Computed values

With HSE06, we obtain for a Pd(Rh) center (site 4 of 4) in W2Rh9Zn (space group P4/mmm, no. 123) (5.56% Pd substitution) an electronic density of states near the Fermi level (within about 0.4 eV) of 0.485 states/eV per atom. With BEEF-vdW, we obtain for Ta3NbCr8 (space group P-4m2) (remark: doubtful: it includes the strain energy of another functional's geometry) a mixing energy relative to TaCr2 and NbCr2 in the Fd-3m structure of -0.275 meV per atom. With PBEsol, we obtain for a Br(Se) center in CdSe (cadmium(II) selenide) (space group Fm-3m, no. 225) (substituted fraction x = 1/16) an energy of substitution of -0.87 eV. With r²SCAN, we obtain for K3NbO2SeS (space group Cm, no. 8) a directionally averaged hole effective mass (harmonic mean) of 1.849 m0, a shear modulus (VRH average) of 8.62 GPa, a polycrystalline Young's modulus (Hill) of 21.88 GPa, a ν_VRH of 0.270, a vL (polycrystal) of 3.244 km s⁻¹ and a vt (polycrystal) of 1.821 km s⁻¹. Calculations on CoAgAl2(110) surface (space group Fm-3m, no. 225) (4.2 Å slab) with WC (remark: doubtful: it includes the strain energy of another functional's geometry) yield a surface energy of 1.38 J m⁻². Calculations on a slab model of the (10-10) surface of Mg6La2Ge3 (~7 Å thick, indexed on the ordered crystal's axes, outermost Ge replaced by Si) with r²SCAN yield a vacuum work function of 3.69 eV. Calculations on PbSnSe2(11-20) surface (space group R-3m, no. 166) (8.5 Å slab) with HISS yield an E_vac − E_VBM of 4.85 eV. With r²SCAN, we obtain for Co5Si(110) surface (space group P4/mmm, no. 123) (3.6 Å slab) (remark: doubtful: it includes the strain energy of another functional's geometry) a surface energy of 2.16 J m⁻². With HSEsol, we obtain for MgAg3Ga3(11-20) surface (space group R-3m, no. 166) (8.3 Å slab) (remark: doubtful: it includes the strain energy of another functional's geometry) a surface energy of 0.87 J m⁻². With r2SCAN+D3(BJ), we obtain for CaPd2Sn (space group Pmmn) an electronic density of states near the Fermi level (within about 0.2 eV) of 0.381 states/eV per atom. With PBEsol, we obtain for Zr2InN (space group Cmcm, no. 63) an electronic density of states near the Fermi level (within about 0.2 eV) of 0.533 states/eV per atom, a shear modulus (VRH average) of 70.11 GPa, a polycrystalline Young's modulus (Hill) of 179.8 GPa, a ν_VRH of 0.282, a vL (polycrystal) of 5.475 km s⁻¹ and a vt (polycrystal) of 3.018 km s⁻¹. With PET-OMat-S (machine-learned potential), we obtain for In5PAs3Sb (space group Imm2, no. 44) a Debye temperature from elastic constants of 229.1 K. Calculations on Hf3Fe2In (space group P4/mmm) with PET-OMat-S (machine-learned potential) yield a shear modulus (VRH average) of 50.98 GPa, a polycrystalline Young's modulus (Hill) of 133.4 GPa, an elastic tensor component C11 of 241.6 GPa, an elastic tensor component C12 of 55.55 GPa, an elastic tensor component C13 of 75.83 GPa and an elastic tensor component C33 of 160.9 GPa. Calculations on Ta5Pd (space group P-1, no. 2) with PBEsol yield a cell volume per atom of 17.2 Å3/atom. With optB88-vdW, we obtain for Cu2CoPbSe4 (space group Fmm2, no. 42) a net magnetization of 0.23 μB per atom. Calculations on a sheet of Hf3TiS2Se6 (space group C2/m) (1 layer) with r²SCAN yield a conduction band minimum below the vacuum level of 5.35 eV. With PBEsol, we obtain for a neutral Mg vacancy (next to 10 Mg, 1 Si and 1 Zn) in Mg14ZnSi (space group P-6m2) (32-atom cell, from the pure elements) a formation enthalpy of 0.71 eV. With r²SCAN, we obtain for the (110) surface of Co3CuAl4 (space group P4/mmm) (6.0 Å film) a surface energy of 2.17 J m⁻². Calculations on a neutral Co vacancy (11-fold site) in Hf2Co12Si7 (space group P-6) (42-atom cell, from the pure elements) with r²SCAN (remark: doubtful: the cells may be in different spin or electronic states, so their differences needn't come from the stated change) yield a formation enthalpy of 0.82 eV. Calculations on an Al(Sb) center (site 2 of 2) in trigonal GST147 (substituted fraction x = 1/16) with rVV10 yield an energy of substitution of -0.33 eV. With HSE06, we obtain for Ni5Ga2Sb(100) surface (space group I4/mmm, no. 139) (7.5 Å slab) (remark: doubtful: it includes the strain energy of another functional's geometry) a surface energy of 1.49 J m⁻². With MGGAC, we obtain for BaGaTaO5 (space group C2/c, no. 15) a calculated min. direct gap of 4.267 eV. Calculations on SrCaU2O8 (space group P2/m, no. 10) with r²SCAN yield a crystallographic density Dx of 7.649 g/cc, a mean nearest-neighbour (NN) spacing of 2.165 Å, a lattice parameter along the a axis of 6.456 Å, a lattice parameter b of 3.892 Å, a c-axis lattice parameter of 6.749 Å and a ∠(a, c) of the conventional cell of 110.5 °. With r²SCAN, we obtain for the (11-20) surface of Hf4AuZnC2 (space group P-6m2) (8.1 Å film) a surface energy of 2.03 J m⁻².